Relaxed structures from a DFT study of these cases:
- H2O adsorbed on a full inhibitor layer of butyltrihydroxysilane (bound by Si(nBu)(OH)3 + OH* → SiC4H11O3* + H2O; 4.2 per nm²) on amorphous HfO2 with 6.7 OH per nm²
- the reaction C4H11O3Si* + H2O → Si(nBu)(OH)3 + OH* at a full inhibitor layer of butyltrihydroxysilane (bound by Si(nBu)(OH)3 + OH* → SiC4H11O3* + H2O; 4.2 per nm²) on amorphous HfO2 with 6.7 OH per nm²

They can include metastable forms and reference structures, such as a clean host or a free molecule. Learned potentials proposed many of the starting structures, and made any amorphous part.

A slab (C20H64Hf28O73Si5), relaxed in r2SCAN+rVV10 with the first 49 atoms held:
190
Lattice="11.0452 0 0 -0.3012 10.8186 0 0 0 35" pbc="T T F"
H 3.936 6.808 6
O 4.147 7.473 6.655
H 0.503 1.544 7.021
H 2.618 3.776 7.005
O 1.034 0.885 7.479
O 1.971 3.436 7.627
H 6.892 8.544 7.691
O 1.544 9.102 7.869
O 9.528 8.735 8.066
Hf 3.057 7.979 8.209
H 4.377 10.627 8.22
O 2.018 6.307 8.3
O 4.565 9.685 8.311
O 6.901 8.257 8.61
Hf -0.088 9.996 8.559
O 10.165 4.413 8.75
Hf 2.333 1.742 8.914
O 4.261 1.958 8.916
Hf 1.026 4.792 8.981
H 6.879 6.044 8.958
O 9.872 0.572 9.287
O 6.962 5.309 9.578
O 7.571 2.533 9.751
Hf 8.725 8.243 9.782
O 1.72 0.124 9.932
Hf 5.617 9.168 10.042
O 1.548 3.061 10.13
Hf 8.717 4.309 10.109
O 3.958 7.954 10.117
Hf 5.618 2.347 10.356
O 9.403 6.454 10.389
O 10.53 9.066 10.431
O 5.564 0.263 10.567
Hf 8.797 1.012 10.78
O 7.66 9.826 10.836
O 0.983 5.385 10.872
O 5.046 4.194 10.951
O 6.887 7.56 10.973
O 9.74 2.813 11.216
Hf 6.206 5.764 11.69
O 1.466 8.172 11.661
Hf 0.733 10.249 11.7
Hf -0.152 6.857 11.828
Hf 0.517 3.438 11.92
O 7.726 4.499 11.956
O 4.279 2.079 12.061
O 6.846 1.814 12.203
Hf 3.387 7.977 12.179
O 5.192 9.052 12.168
O 10.041 0.155 12.216
O 1.05 1.486 12.345
O 4.168 6.142 12.369
O 2.88 10.219 12.517
O 10.254 5.042 12.574
Hf 5.219 0.322 12.669
O 9.357 8.098 12.731
Hf 4.005 3.952 12.777
Hf 7.332 8.743 12.772
O 2.032 4.127 13.165
O 6.721 6.914 13.462
Hf 7.442 3.154 13.598
O 5.774 4.333 13.602
O 6.676 10.492 13.62
O 0.501 9.839 13.756
O 0.352 6.87 13.898
Hf 10.8 1.053 13.953
O 8.862 1.724 14.128
O -0.062 3.144 14.128
O 2.873 8.151 14.235
O 3.806 2.895 14.607
Hf 10.2 5.127 14.552
Hf 2.365 10.266 14.587
O 4.476 0.319 14.658
Hf 10.044 8.543 14.665
O 8.24 4.639 14.862
O 7.934 8.75 14.852
O 1.635 1.235 15.006
Hf 1.831 3.328 15.103
H 5.56 5.05 15.066
O 6.61 1.947 15.237
Hf 8.031 0.263 15.305
O 9.679 10.485 15.28
O 3.148 5.196 15.373
Hf 7.386 6.672 15.359
Hf 1.897 6.782 15.358
O 9.385 6.765 15.497
O 0.716 5.049 15.814
O 5.721 5.534 15.931
Hf 4.79 1.911 15.996
O 0.456 8.135 16.182
H 8.435 4.114 16.587
H 0.96 8.87 16.601
O 2.304 9.795 16.566
O 2.914 3.182 16.941
O 8.86 1.402 16.962
O 0.148 2.842 16.974
H 0.292 3.812 17.035
O 6.697 10.173 17.047
O 2.973 6.939 17.135
O 6.986 7.529 17.111
Hf 4.081 5.064 17.17
O 4.309 0.7 17.509
O 5.361 3.364 17.543
O 8.887 4.03 17.452
H 3.226 7.751 17.604
H 6.692 0.083 17.672
Si 9.684 2.586 17.655
H 2.577 2.895 17.797
Si 2.872 10.47 17.924
H 7.682 1.52 17.973
H 9.627 8.641 17.973
Si 7.186 8.843 17.992
H 0.978 0.577 18.248
O 6.856 1.433 18.536
C 8.893 9.035 18.687
O 4.983 6.323 18.825
O 3.619 9.239 18.763
H 9.113 10.102 18.804
C 1.794 0.365 18.95
Si 6.033 2.801 18.946
H 7.659 4.299 18.882
H 5.559 7.113 18.88
O 3.191 4.733 19.045
H 5.232 9.126 19.104
H 9.394 6.343 19.218
O 6.151 8.806 19.259
H 2.096 1.334 19.366
H 3.152 8.7 19.432
C 9.933 2.367 19.478
O 7.009 3.974 19.528
H 0.876 3.23 19.58
H 7.722 6.628 19.631
H 1.909 6.927 19.581
H 10.253 1.335 19.657
H 0.918 9.246 19.76
H 10.642 4.366 19.929
H 8.97 2.473 19.987
Si 3.808 5.896 19.96
C 8.746 6.808 19.973
C 9.027 8.305 20.036
H 4.463 1.341 20.081
C -0.089 3.327 20.09
O 2.672 7.107 20.145
C 1 10.289 20.096
C 4.962 2.273 20.363
H 10.036 8.451 20.435
H -0.018 10.572 20.383
H 4.172 2.996 20.577
H 8.343 8.762 20.76
H 2.909 10.088 21.097
H 8.658 5.083 21.291
C 8.935 6.137 21.327
C 1.875 10.357 21.342
H 6.611 1.301 21.378
H 5.437 4.987 21.511
H 5.849 7.449 21.465
C 5.827 2.032 21.611
C 0.122 3.096 21.582
H 2.21 3.634 21.641
C 4.597 5.681 21.609
H 2.22 0.581 21.677
H 9.972 6.212 21.667
H 0.314 2.03 21.751
H 6.352 2.956 21.88
H 1.124 4.985 21.964
H 10.241 3.327 22.12
C 1.278 3.915 22.137
H 8.309 6.622 22.082
C 5.098 7.033 22.147
H 4.273 7.757 22.168
H 1.365 8.418 22.161
H 3.885 5.238 22.313
C 1.366 9.467 22.467
H 4.577 0.576 22.582
H 0.345 9.737 22.748
C 5.035 1.543 22.818
H 4.205 2.235 23.009
H 1.409 3.766 23.211
H 7.01 8.652 23.362
H 1.992 9.554 23.358
H 6.5 6.191 23.541
C 5.697 6.936 23.545
H 6.729 0.723 23.893
C 6.229 8.278 24.03
C 5.9 1.414 24.064
H 5.433 9.027 24.052
H 4.935 6.561 24.237
H 6.329 2.38 24.341
H 5.33 1.044 24.919
H 6.651 8.21 25.034

A slab (C20H66Hf28O74Si5), relaxed in r2SCAN+rVV10 with the first 49 atoms held:
193
Lattice="11.0452 0 0 -0.3012 10.8186 0 0 0 35" pbc="T T F"
H 3.936 6.808 6
O 4.147 7.473 6.655
H 0.503 1.544 7.021
H 2.618 3.776 7.005
O 1.034 0.885 7.479
O 1.971 3.436 7.627
H 6.892 8.544 7.691
O 1.544 9.102 7.869
O 9.528 8.735 8.066
Hf 3.057 7.979 8.209
H 4.377 10.627 8.22
O 2.018 6.307 8.3
O 4.565 9.685 8.311
O 6.901 8.257 8.61
Hf -0.088 9.996 8.559
O 10.165 4.413 8.75
Hf 2.333 1.742 8.914
O 4.261 1.958 8.916
Hf 1.026 4.792 8.981
H 6.879 6.044 8.958
O 9.872 0.572 9.287
O 6.962 5.309 9.578
O 7.571 2.533 9.751
Hf 8.725 8.243 9.782
O 1.72 0.124 9.932
Hf 5.617 9.168 10.042
O 1.548 3.061 10.13
Hf 8.717 4.309 10.109
O 3.958 7.954 10.117
Hf 5.618 2.347 10.356
O 9.403 6.454 10.389
O 10.53 9.066 10.431
O 5.564 0.263 10.567
Hf 8.797 1.012 10.78
O 7.66 9.826 10.836
O 0.983 5.385 10.872
O 5.046 4.194 10.951
O 6.887 7.56 10.973
O 9.74 2.813 11.216
Hf 6.206 5.764 11.69
O 1.466 8.172 11.661
Hf 0.733 10.249 11.7
Hf -0.152 6.857 11.828
Hf 0.517 3.438 11.92
O 7.726 4.499 11.956
O 4.279 2.079 12.061
O 6.846 1.814 12.203
Hf 3.387 7.977 12.179
O 5.192 9.052 12.168
O 10.048 0.145 12.213
O 1.053 1.485 12.346
O 4.159 6.142 12.367
O 2.88 10.231 12.508
O 10.282 5.043 12.621
Hf 5.235 0.33 12.666
O 9.367 8.097 12.743
Hf 4 3.949 12.779
Hf 7.342 8.739 12.772
O 2.029 4.121 13.165
O 6.714 6.926 13.46
Hf 7.443 3.175 13.604
O 5.764 4.34 13.598
O 6.689 10.488 13.623
O 0.503 9.831 13.764
Hf 10.804 1.05 13.939
O 0.353 6.884 13.907
O 8.867 1.723 14.084
O -0.054 3.129 14.159
O 2.897 8.167 14.218
O 3.81 2.87 14.601
Hf 10.189 5.095 14.623
Hf 2.387 10.265 14.565
O 4.5 0.302 14.665
O 8.206 4.721 14.745
Hf 10.06 8.536 14.679
O 7.964 8.751 14.846
O 1.657 1.208 15.002
H 5.591 5.068 15.035
Hf 1.84 3.352 15.121
O 6.607 1.943 15.22
Hf 8.038 0.293 15.281
O 3.205 5.188 15.314
Hf 7.415 6.668 15.346
Hf 1.934 6.757 15.289
O 9.698 10.506 15.317
O 9.42 6.773 15.558
O 0.788 5.051 15.802
O 5.741 5.56 15.902
Hf 4.791 1.901 15.996
O 0.501 8.085 16.228
H 1.05 8.83 16.585
O 2.305 9.802 16.553
H 0.686 1.505 16.679
O 8.854 1.619 16.874
O 0.393 2.416 16.85
O 2.98 3.193 16.928
O 3.035 6.954 17.047
O 9.585 4.202 17.133
Hf 4.116 5.085 17.121
O 7.008 7.535 17.115
O 6.802 10.212 17.069
O 4.288 0.713 17.536
Si 9.916 2.617 17.525
O 5.402 3.401 17.508
H 3.252 7.757 17.548
H 10.146 4.852 17.59
H 6.828 0.138 17.7
H 2.647 2.961 17.803
H 0.353 6.901 17.778
H 7.767 1.636 17.878
Si 2.879 10.442 17.928
H 9.649 8.58 17.984
Si 7.225 8.846 17.997
H 0.871 0.201 18.332
H 1.13 5.668 18.287
O 6.949 1.497 18.472
O 0.44 6.299 18.544
H 7.632 4.545 18.679
C 8.933 9.003 18.7
O 3.641 9.203 18.731
O 4.967 6.334 18.811
H 9.186 10.066 18.797
Si 6.143 2.87 18.875
H 5.558 7.111 18.863
C 1.76 0.247 18.973
O 3.126 4.794 18.978
H 5.257 9.142 19.084
H 1.903 1.306 19.217
H 9.14 6.307 19.261
O 6.18 8.844 19.256
C 10.05 2.408 19.362
O 7.173 4.048 19.366
H 3.167 8.637 19.381
H 10.323 1.363 19.553
H 0.987 3.286 19.557
H 1.794 6.974 19.64
H 9.06 2.543 19.806
H 10.727 4.378 19.947
Si 3.747 5.942 19.919
H 7.562 6.763 19.884
C 0.007 3.336 20.049
H 4.623 1.454 20.089
C 8.637 6.838 20.076
O 2.638 7.162 20.105
C 9.074 8.299 20.063
H 1.094 9.221 20.062
C 5.126 2.393 20.344
C 1.158 10.296 20.266
H 10.118 8.347 20.39
H 4.337 3.115 20.564
H 0.163 10.576 20.633
H 8.489 8.848 20.81
H 3.171 10.257 21.042
H 6.82 1.46 21.32
H 8.587 5.13 21.413
C 8.951 6.159 21.401
H 5.793 7.48 21.4
C 2.167 10.538 21.38
C 0.19 3.026 21.531
H 5.38 5.017 21.481
H 2.516 0.795 21.587
C 6.029 2.178 21.57
C 4.54 5.713 21.569
H 10.029 6.145 21.585
H 0.392 1.956 21.652
H 2.27 3.581 21.667
H 6.543 3.114 21.818
H 1.16 4.906 22.015
H 10.294 3.22 22.057
C 1.322 3.832 22.149
C 5.047 7.07 22.091
H 4.223 7.793 22.113
H 8.484 6.697 22.232
H 3.83 5.281 22.282
H 1.79 8.699 22.457
H 4.824 0.71 22.573
C 1.822 9.775 22.65
C 5.281 1.679 22.801
H 4.453 2.364 23.022
H 0.842 10.074 23.031
H 1.428 3.64 23.219
H 6.975 8.697 23.254
H 2.556 9.955 23.438
H 6.464 6.241 23.479
C 5.662 6.988 23.483
H 7.012 0.858 23.814
C 6.204 8.336 23.94
C 6.188 1.548 24.016
H 5.41 9.088 23.961
H 4.907 6.626 24.19
H 6.625 2.514 24.283
H 5.647 1.174 24.887
H 6.641 8.283 24.938

A slab (C20H66Hf28O74Si5), relaxed in r2SCAN+rVV10 with the first 49 atoms held:
193
Lattice="11.0452 0 0 -0.3012 10.8186 0 0 0 35" pbc="T T F"
H 3.936 6.808 6
O 4.147 7.473 6.655
H 0.503 1.544 7.021
H 2.618 3.776 7.005
O 1.034 0.885 7.479
O 1.971 3.436 7.627
H 6.892 8.544 7.691
O 1.544 9.102 7.869
O 9.528 8.735 8.066
Hf 3.057 7.979 8.209
H 4.377 10.627 8.22
O 2.018 6.307 8.3
O 4.565 9.685 8.311
O 6.901 8.257 8.61
Hf -0.088 9.996 8.559
O 10.165 4.413 8.75
Hf 2.333 1.742 8.914
O 4.261 1.958 8.916
Hf 1.026 4.792 8.981
H 6.879 6.044 8.958
O 9.872 0.572 9.287
O 6.962 5.309 9.578
O 7.571 2.533 9.751
Hf 8.725 8.243 9.782
O 1.72 0.124 9.932
Hf 5.617 9.168 10.042
O 1.548 3.061 10.13
Hf 8.717 4.309 10.109
O 3.958 7.954 10.117
Hf 5.618 2.347 10.356
O 9.403 6.454 10.389
O 10.53 9.066 10.431
O 5.564 0.263 10.567
Hf 8.797 1.012 10.78
O 7.66 9.826 10.836
O 0.983 5.385 10.872
O 5.046 4.194 10.951
O 6.887 7.56 10.973
O 9.74 2.813 11.216
Hf 6.206 5.764 11.69
O 1.466 8.172 11.661
Hf 0.733 10.249 11.7
Hf -0.152 6.857 11.828
Hf 0.517 3.438 11.92
O 7.726 4.499 11.956
O 4.279 2.079 12.061
O 6.846 1.814 12.203
Hf 3.387 7.977 12.179
O 5.192 9.052 12.168
O 10.038 0.153 12.218
O 1.051 1.483 12.344
O 4.166 6.142 12.371
O 2.882 10.227 12.508
O 10.265 5.045 12.596
Hf 5.224 0.325 12.668
O 9.362 8.1 12.736
Hf 4.002 3.948 12.786
Hf 7.335 8.742 12.767
O 2.03 4.124 13.166
O 6.726 6.92 13.463
Hf 7.434 3.156 13.602
O 5.771 4.336 13.603
O 6.68 10.49 13.61
O 0.504 9.833 13.756
Hf 10.798 1.056 13.942
O 0.357 6.876 13.9
O 8.862 1.726 14.134
O -0.058 3.141 14.131
O 2.881 8.161 14.219
O 3.805 2.877 14.611
Hf 10.21 5.12 14.584
Hf 2.38 10.266 14.571
O 4.49 0.308 14.664
Hf 10.056 8.544 14.664
O 8.223 4.665 14.833
O 7.946 8.762 14.852
O 1.647 1.215 15.005
Hf 1.828 3.355 15.126
H 5.584 5.076 15.05
O 6.601 1.941 15.232
Hf 8.024 0.257 15.299
O 3.175 5.184 15.336
Hf 1.929 6.765 15.321
O 9.694 10.494 15.291
Hf 7.402 6.691 15.363
O 9.404 6.773 15.514
O 0.75 5.048 15.81
O 5.737 5.57 15.913
Hf 4.779 1.903 16.012
O 0.472 8.111 16.208
H 8.618 4.05 16.427
O 2.289 9.794 16.55
H 1.024 8.853 16.568
H 0.636 1.518 16.713
O 0.278 2.415 16.817
O 2.953 3.177 16.935
O 8.819 1.381 16.962
O 3.075 6.975 17.031
O 6.639 10.176 17.025
Hf 4.105 5.08 17.148
O 7.054 7.537 17.138
O 9.271 4.014 17.161
O 4.248 0.712 17.54
Si 9.809 2.5 17.542
O 5.398 3.397 17.511
H 6.644 0.094 17.643
H 3.264 7.764 17.563
H 2.635 2.97 17.822
H 0.17 7.047 17.801
H 9.566 9.086 17.864
Si 2.836 10.443 17.935
H 7.696 1.506 17.962
Si 7.158 8.876 18.001
H 0.528 5.597 18.09
H 0.807 0.137 18.299
O 6.854 1.455 18.516
O 0.403 6.447 18.532
H 7.827 4.354 18.714
C 8.845 9.187 18.685
O 4.953 6.322 18.823
O 3.582 9.218 18.766
C 1.69 0.247 18.942
Si 6.128 2.881 18.9
H 5.545 7.099 18.897
O 3.158 4.743 18.986
H 8.918 10.228 19.022
H 1.791 1.322 19.137
H 5.172 9.096 19.085
O 6.1 8.795 19.243
C 10.011 2.375 19.374
O 7.197 4.027 19.37
H 3.09 8.607 19.369
H 0.85 3.449 19.54
H 1.759 6.893 19.454
H 10.413 1.381 19.6
H 8.869 7.207 19.606
H 9.019 2.405 19.835
H 10.481 4.439 19.824
C 9.21 8.225 19.834
Si 3.706 5.939 19.912
H 10.296 8.145 19.907
C 10.901 3.444 20.008
O 2.56 7.125 20.001
H 4.569 1.528 20.121
H 1.089 9.261 20.119
C 1.108 10.346 20.269
C 5.09 2.46 20.371
H 4.312 3.196 20.582
H 0.1 10.606 20.617
H 3.108 10.375 21.073
C 8.675 8.644 21.199
H 7.583 8.662 21.184
H 6.785 1.536 21.36
H 5.322 7.784 21.404
H 8.995 9.673 21.408
C 2.098 10.676 21.376
H 2.438 0.945 21.514
C 0.025 3.252 21.511
H 5.418 5.227 21.473
C 5.979 2.239 21.605
C 4.481 5.784 21.58
H 0.318 2.213 21.71
H 2.043 3.986 21.66
H 6.474 3.18 21.871
H 0.819 5.239 21.87
H 10.099 3.393 22
C 1.063 4.197 22.096
H 8.869 6.684 22.104
C 4.767 7.189 22.14
H 3.851 5.225 22.279
H 3.82 7.715 22.302
C 9.177 7.716 22.297
H 10.269 7.727 22.346
H 4.806 0.725 22.578
H 1.706 8.911 22.567
C 1.732 9.997 22.688
C 5.221 1.71 22.817
H 4.363 2.363 23.02
H 0.743 10.315 23.03
H 1.148 4.097 23.18
H 6.351 9.185 23.231
H 6.517 6.668 23.271
H 8.794 8.003 23.278
C 5.562 7.177 23.44
H 2.45 10.231 23.477
H 6.963 0.962 23.867
C 5.809 8.584 23.966
C 6.102 1.609 24.054
H 5.023 6.584 24.188
H 4.865 9.095 24.173
H 6.484 2.592 24.342
H 5.558 1.198 24.907
H 6.393 8.578 24.888

A slab (C20H64Hf28O73Si5), relaxed in r2SCAN+rVV10 with the first 49 atoms held:
190
Lattice="11.0452 0 0 -0.3012 10.8186 0 0 0 35" pbc="T T F"
H 3.936 6.808 6
O 4.147 7.473 6.655
H 0.503 1.544 7.021
H 2.618 3.776 7.005
O 1.034 0.885 7.479
O 1.971 3.436 7.627
H 6.892 8.544 7.691
O 1.544 9.102 7.869
O 9.528 8.735 8.066
Hf 3.057 7.979 8.209
H 4.377 10.627 8.22
O 2.018 6.307 8.3
O 4.565 9.685 8.311
O 6.901 8.257 8.61
Hf -0.088 9.996 8.559
O 10.165 4.413 8.75
Hf 2.333 1.742 8.914
O 4.261 1.958 8.916
Hf 1.026 4.792 8.981
H 6.879 6.044 8.958
O 9.872 0.572 9.287
O 6.962 5.309 9.578
O 7.571 2.533 9.751
Hf 8.725 8.243 9.782
O 1.72 0.124 9.932
Hf 5.617 9.168 10.042
O 1.548 3.061 10.13
Hf 8.717 4.309 10.109
O 3.958 7.954 10.117
Hf 5.618 2.347 10.356
O 9.403 6.454 10.389
O 10.53 9.066 10.431
O 5.564 0.263 10.567
Hf 8.797 1.012 10.78
O 7.66 9.826 10.836
O 0.983 5.385 10.872
O 5.046 4.194 10.951
O 6.887 7.56 10.973
O 9.74 2.813 11.216
Hf 6.206 5.764 11.69
O 1.466 8.172 11.661
Hf 0.733 10.249 11.7
Hf -0.152 6.857 11.828
Hf 0.517 3.438 11.92
O 7.726 4.499 11.956
O 4.279 2.079 12.061
O 6.846 1.814 12.203
Hf 3.387 7.977 12.179
O 5.192 9.052 12.168
O 10.044 0.157 12.213
O 1.053 1.486 12.342
O 4.175 6.142 12.368
O 2.883 10.218 12.514
O 10.252 5.044 12.574
Hf 5.221 0.322 12.666
O 9.352 8.1 12.735
Hf 4.004 3.953 12.779
Hf 7.332 8.737 12.771
O 2.033 4.122 13.16
O 6.733 6.905 13.47
Hf 7.444 3.16 13.595
O 5.773 4.331 13.605
O 6.687 10.489 13.608
O 0.504 9.838 13.753
Hf 10.806 1.058 13.948
O 0.343 6.873 13.9
O 8.868 1.736 14.124
O -0.06 3.149 14.124
O 2.871 8.145 14.225
O 3.803 2.892 14.615
Hf 10.194 5.134 14.553
Hf 2.368 10.263 14.584
O 4.485 0.311 14.653
Hf 10.046 8.541 14.666
O 8.231 4.65 14.872
O 7.92 8.743 14.874
O 1.64 1.232 15.006
Hf 1.829 3.334 15.108
H 5.554 5.08 15.058
O 6.616 1.938 15.227
Hf 8.029 0.27 15.289
O 9.675 10.485 15.257
O 3.137 5.19 15.352
Hf 7.38 6.691 15.375
Hf 1.901 6.782 15.363
O 9.378 6.769 15.513
O 0.708 5.056 15.813
O 5.704 5.572 15.919
Hf 4.794 1.905 15.985
O 0.459 8.147 16.171
O 2.343 9.765 16.548
H 8.459 4.103 16.595
H 0.97 8.869 16.6
O 0.167 2.834 16.939
O 8.879 1.388 16.963
O 2.884 3.221 16.972
H 0.3 3.806 17.014
O 6.687 10.18 17.011
O 2.986 6.928 17.128
Hf 4.074 5.061 17.169
O 6.963 7.531 17.192
O 4.264 0.737 17.513
O 5.379 3.371 17.492
O 8.917 4.011 17.457
H 9.613 9.281 17.505
H 6.671 0.088 17.637
Si 9.719 2.563 17.645
H 3.239 7.738 17.601
H 2.545 2.868 17.801
H 7.687 1.513 17.94
Si 2.915 10.413 17.92
Si 7.257 8.906 17.984
H 0.966 0.354 18.274
H 5.934 6.854 18.352
C 9.045 9.055 18.412
O 6.842 1.426 18.478
O 5.179 6.286 18.638
H 9.201 6.888 18.561
O 3.762 9.209 18.683
H 7.718 4.219 18.84
Si 6.031 2.795 18.898
C 1.795 0.185 18.974
H 10.672 7.726 18.954
O 3.358 4.835 19.121
C 9.585 7.775 19.078
H 9.188 9.923 19.067
H 5.406 9.131 19.175
O 6.363 8.988 19.342
H 2.026 1.168 19.398
H 3.365 8.621 19.363
C 10.023 2.353 19.462
H 1.044 3.01 19.504
O 7.047 3.933 19.487
H 10.255 1.301 19.661
H 3.888 2.077 19.809
H -0.096 4.292 19.788
H 1.012 9.035 19.778
Si 4.185 5.934 19.946
H 9.093 2.563 20
C 0.101 3.238 20.012
C 1.041 10.079 20.113
C 4.859 2.306 20.252
O 3.219 7.249 20.307
H 5.466 0.237 20.448
H 0.011 10.323 20.396
C 9.244 7.695 20.562
H 8.159 7.756 20.694
H 9.276 5.543 20.821
H 4.689 3.161 20.905
H 10.85 6.32 21.019
C 5.358 1.119 21.087
H 7.439 1.667 21.066
H 9.656 8.577 21.067
H 2.946 9.931 21.121
H 5.937 4.901 21.245
C 9.779 6.431 21.216
H 3.284 7.539 21.222
C 1.905 10.174 21.363
C 0.302 3.067 21.513
H 2.438 3.404 21.528
C 5.104 5.558 21.506
H 6.165 7.459 21.52
H 2.227 0.397 21.705
H 0.376 1.995 21.735
H 4.604 0.87 21.843
C 6.684 1.366 21.797
H 1.489 4.855 21.827
H 7.015 10.121 21.828
H 10.454 3.423 22.039
C 1.544 3.782 22.03
H 4.454 4.991 22.184
C 5.66 6.794 22.23
H 1.32 8.233 22.151
H 9.638 6.442 22.299
C 7.169 0.126 22.533
H 6.577 2.209 22.491
C 1.397 9.274 22.483
H 4.847 7.39 22.671
H 0.396 9.576 22.801
H 7.411 5.768 22.898
H 8.113 0.302 23.053
H 1.67 3.646 23.106
C 6.633 6.402 23.337
H 7.828 8.209 23.315
H 6.136 10.616 23.276
H 2.047 9.308 23.36
C 7.272 7.596 24.029
H 6.108 5.776 24.069
H 6.517 8.238 24.49
H 7.964 7.281 24.812

A slab (C20H64Hf28O73Si5), relaxed in r2SCAN+rVV10 with the first 49 atoms held:
190
Lattice="11.0452 0 0 -0.3012 10.8186 0 0 0 35" pbc="T T F"
H 3.936 6.808 6
O 4.147 7.473 6.655
H 0.503 1.544 7.021
H 2.618 3.776 7.005
O 1.034 0.885 7.479
O 1.971 3.436 7.627
H 6.892 8.544 7.691
O 1.544 9.102 7.869
O 9.528 8.735 8.066
Hf 3.057 7.979 8.209
H 4.377 10.627 8.22
O 2.018 6.307 8.3
O 4.565 9.685 8.311
O 6.901 8.257 8.61
Hf -0.088 9.996 8.559
O 10.165 4.413 8.75
Hf 2.333 1.742 8.914
O 4.261 1.958 8.916
Hf 1.026 4.792 8.981
H 6.879 6.044 8.958
O 9.872 0.572 9.287
O 6.962 5.309 9.578
O 7.571 2.533 9.751
Hf 8.725 8.243 9.782
O 1.72 0.124 9.932
Hf 5.617 9.168 10.042
O 1.548 3.061 10.13
Hf 8.717 4.309 10.109
O 3.958 7.954 10.117
Hf 5.618 2.347 10.356
O 9.403 6.454 10.389
O 10.53 9.066 10.431
O 5.564 0.263 10.567
Hf 8.797 1.012 10.78
O 7.66 9.826 10.836
O 0.983 5.385 10.872
O 5.046 4.194 10.951
O 6.887 7.56 10.973
O 9.74 2.813 11.216
Hf 6.206 5.764 11.69
O 1.466 8.172 11.661
Hf 0.733 10.249 11.7
Hf -0.152 6.857 11.828
Hf 0.517 3.438 11.92
O 7.726 4.499 11.956
O 4.279 2.079 12.061
O 6.846 1.814 12.203
Hf 3.387 7.977 12.179
O 5.192 9.052 12.168
O 10.052 0.147 12.208
O 1.056 1.489 12.34
O 4.166 6.144 12.361
O 2.885 10.221 12.52
O 10.274 5.04 12.612
Hf 5.227 0.328 12.665
O 9.363 8.1 12.739
Hf 3.997 3.952 12.777
Hf 7.342 8.737 12.765
O 2.027 4.118 13.165
O 6.726 6.923 13.465
Hf 7.443 3.183 13.596
O 5.762 4.345 13.596
O 6.697 10.488 13.605
O 0.51 9.837 13.754
Hf 10.816 1.058 13.93
O 0.341 6.875 13.915
O 8.879 1.742 14.067
O -0.046 3.137 14.167
O 2.888 8.144 14.234
O 3.809 2.882 14.606
Hf 10.176 5.1 14.609
Hf 2.39 10.24 14.586
O 4.5 0.298 14.661
O 8.19 4.744 14.749
Hf 10.063 8.545 14.673
O 7.952 8.75 14.861
O 1.668 1.201 14.996
H 5.579 5.12 15.011
Hf 1.845 3.367 15.131
O 6.624 1.94 15.203
Hf 8.044 0.301 15.252
O 3.169 5.194 15.317
Hf 1.898 6.768 15.345
O 9.696 10.509 15.287
Hf 7.414 6.697 15.356
O 9.415 6.781 15.567
O 0.753 5.053 15.831
O 5.718 5.616 15.878
Hf 4.81 1.904 15.981
O 0.509 8.175 16.17
H 0.76 1.476 16.601
H 1.026 8.889 16.607
O 2.365 9.825 16.59
O 0.459 2.371 16.847
O 8.911 1.587 16.865
O 2.984 3.2 16.953
O 6.807 10.242 17.02
O 9.642 4.15 17.111
Hf 4.125 5.067 17.117
O 2.962 6.912 17.137
O 6.983 7.572 17.188
H 10.378 4.747 17.319
O 5.454 3.401 17.444
O 4.354 0.745 17.544
Si 9.986 2.565 17.513
H 3.28 7.731 17.552
H 6.83 0.171 17.654
H 9.748 8.651 17.72
H 7.832 1.613 17.844
H 2.66 2.917 17.815
Si 7.321 8.938 17.984
Si 3.001 10.428 17.955
H 5.945 6.907 18.214
O 7.001 1.505 18.426
H 1.008 0.138 18.512
H 7.885 4.432 18.458
C 9.096 9.078 18.489
O 5.199 6.333 18.553
H 9.356 10.14 18.567
O 3.845 9.196 18.675
Si 6.25 2.914 18.799
H 9.543 6.383 19.012
C 1.937 0.199 19.091
O 3.439 4.794 19.083
O 7.34 4.083 19.175
H 5.483 9.218 19.185
H 2.081 1.263 19.313
O 6.439 9.076 19.341
C 10.169 2.411 19.352
H 1.137 3.246 19.412
H 3.453 8.634 19.379
H 10.434 1.372 19.585
H 7.935 6.749 19.595
H 2.263 6.939 19.718
H 9.203 2.591 19.833
H -0.119 4.395 19.791
C 8.997 6.883 19.824
C 9.353 8.365 19.829
C 0.182 3.35 19.941
Si 4.211 5.97 19.861
H 4.742 1.599 20.122
H 10.407 8.469 20.101
O 3.084 7.167 20.173
H 1.416 9.183 20.236
C 5.325 2.499 20.345
C 1.449 10.264 20.415
H 4.606 3.261 20.645
H 8.779 8.862 20.618
H 0.471 10.515 20.845
H 3.514 10.336 21.037
H 7.008 1.416 21.172
H 8.985 5.167 21.153
C 9.296 6.213 21.157
H 6.028 5.144 21.265
H 6.341 7.598 21.331
C 0.423 3.115 21.429
C 5.158 5.786 21.43
H 10.363 6.253 21.396
C 6.315 2.206 21.484
H 2.504 3.695 21.458
C 2.524 10.56 21.451
H 0.631 2.05 21.586
H 2.827 0.817 21.663
H 6.933 3.092 21.673
H 1.4 5.014 21.835
H 10.546 3.328 21.98
C 1.576 3.944 21.979
H 8.763 6.721 21.965
C 5.605 7.142 22.001
H 4.758 7.838 22.032
H 4.513 5.271 22.154
H 2.344 8.699 22.541
H 5.089 0.859 22.622
C 2.317 9.773 22.738
C 5.643 1.788 22.787
H 1.726 3.77 23.046
H 4.9 2.543 23.069
H 7.509 8.749 23.241
H 1.348 10.006 23.187
H 6.998 6.29 23.403
C 6.194 7.035 23.403
H 3.09 9.999 23.476
H 7.387 0.839 23.655
C 6.645 1.596 23.918
C 6.72 8.375 23.899
H 5.924 9.125 23.91
H 7.181 2.526 24.125
H 5.427 6.655 24.088
H 6.158 1.278 24.842
H 7.128 8.305 24.908
